When In incorporated on the Hf sublattice (InHf) in HfSi$_{2}$ in C2/c (substituted fraction x = 1/10) is calculated with MS-PBEl (remark: doubtful: it includes the strain energy of another functional's geometry), the ΔE$_{sub}$ is 4.86 eV.